DFT results

## orthorhombic Ca2HfOS3 [Immm, orthorhombic]
LAK results
hole effective mass (harmonic mean over directions): 0.604 m_0

## monoclinic Sc2S2O6ClF [Pm, monoclinic]
PBEsol results
Debye temperature from elastic constants: 390.6 K

## tetragonal BaRuAs (barium ruthenium arsenide) [P4/nmm, tetragonal], (001) biaxial strain, ε = -1%
PET-OMat-S (machine-learned potential) results
atomic volume: 29.2 Å^3/atom

## MgVI4 [R-3m], +1.2% uniaxial strain along [11-20]
HSE06+D3(BJ) results
remark: doubtful: the k-points may have missed a band edge, or a crossing of bands
theoretical band gap Eg: 3.49 eV

## Ca2AgAl7 [P-4m2]
PBEsol results
average DOS within approximately ±0.2 eV of the Fermi level: 0.203 states/eV per atom
isotropic shear modulus μ (Hill approximation): 37.64 GPa
Hill Young's modulus EH: 94.32 GPa
single-crystal elastic constant C11: 101.5 GPa
single-crystal elastic constant C12: 36.33 GPa
single-crystal elastic constant C13: 40.42 GPa

## trigonal Mg2LaAs2 (magnesium lanthanum arsenide) [P-3m1, trigonal]
HSE06 results
single-crystal elastic constant C33: 108.0 GPa
single-crystal elastic constant C44: 51.64 GPa
νH: 0.245
aggregate compressional wave velocity VP: 5.079 km s⁻¹
aggregate shear-wave velocity VS: 2.953 km s⁻¹
Debye temperature from elastic constants: 338.1 K

## NiAs-type scandium monotelluride [P6_3/mmc, hexagonal]
PBEsol results
ΔHf: -1.23 eV atom⁻¹

## monoclinic Ag3Cd2BiO6 (silver cadmium bismuth oxide) [C2/m, monoclinic], (010) biaxial strain, ε = -3%
r²SCAN results
lattice parameter a: 5.659 Å
cell length b: 10.50 Å
lattice constant c: 6.486 Å
theoretical density: 7.726 g/cm3
mean nearest-neighbour distance: 2.070 Å
distance from bismuth to the closest atom in its first coordination shell: 2.091 Å

## tetragonal Hg3Zn2Te5 (mercury zinc telluride) [I-4m2, tetragonal], [001] axis strained uniaxially by +2.4%
r2SCAN+D3(BJ) results
atomic volume: 32.1 Å^3/atom

## monoclinic Sb2Se2S [C2/m, monoclinic]
r2SCAN+D3(BJ) results
highest zone-center phonon frequency of the computed cell: 225.7 cm⁻¹

## rhombohedral LaPdCuZn intermetallic [R3m, rhombohedral], (11-20) biaxial strain, ε = -3.6%
PBEsol results
softest optical mode frequency at q = 0 (negative if unstable): 83.85 cm⁻¹

## trigonal Pb2CdI6 (lead cadmium iodide) [P-31m, trigonal]
r2SCAN+rVV10 results
theoretical Eg (direct): 2.915 eV